Calculations on Se substituting for Te (3-fold site) in Bi3Te2S (P-3m1) (1 in 16) with r2SCAN+D3(BJ)-ATM yield a calculated energy gap between occupied and unoccupied states of 0.021 eV.
Calculations on W4Rh5Zn (110) (P4/mmm, tetragonal) (film thickness 3.9 Å) with HISS yield an electronic density of states near the Fermi level (within about 0.2 eV) of 0.662 states/eV per atom.
With hybrid DFT (HSE06), we obtain for Ru3PtAl4 (R-3m) an electronic density of states near the Fermi level (within about 0.4 eV) of 0.204 states/eV per atom.
Calculations on BaAgSeF (100) (P4/nmm, tetragonal) (film thickness 4.3 Å) with DFT (r2SCAN) yield a calculated direct band gap of 1.566 eV.
Calculations on Ni(Cu) in wurtz-stannite MgCu2SiSe4 (1 out of 8) with DFT (r2SCAN) yield a net magnetic moment of the simulation cell (spin only) of 1 Bohr magnetons and a largest local magnetic moment (spin contribution) of 0.894 Bohr magnetons.
Calculations on the (010) surface of In3Ga2P3Sb2 (Cm) (6.3 Å film) with hybrid DFT (HSE06) yield a specific surface energy of 0.6 J m-2.
Calculations on Ag5Cu4 (I4/mmm, tetragonal) with hybrid DFT (HSE06) (remark: doubtful: it includes the strain energy of another functional's geometry) yield an E_form of 0.0 eV atom⁻¹.
With DFT (PBEsol), we obtain for Co3NiSi4 (P4/mmm, tetragonal) a cell parameter a of 3.906 angstrom and a cell length c of 5.575 angstrom.
Calculations on L12 NbRh3 (311) (film thickness 3.5 Å) with DFT (LDA) yield a calculated bandgap energy of 0.0 eV.
Calculations on Zr12C6AsP2Se3 (P-62m, hexagonal) with DFT (LDA) (remark: doubtful: it includes the strain energy of another functional's geometry) yield a formation energy referenced to the P-6m2 phases of Zr4C2PSe and Zr4C2AsSe of 3.045 meV per atom.
With vdW-DF3-opt2, we obtain for Hf2AlC MAX phase (11-20) (P63/mmc, hexagonal) (film thickness 8.1 Å) an electronic density of states near the Fermi level (within about 0.2 eV) of 0.732 states/eV per atom.
With hybrid DFT (HSE06), we obtain for Ni(Mn) (site 1 of 2) in YScMn2CSi2 (Cm, monoclinic) (1 out of 8) (remark: doubtful: it includes the strain energy of another functional's geometry) an energy of substitution of -1.0 eV.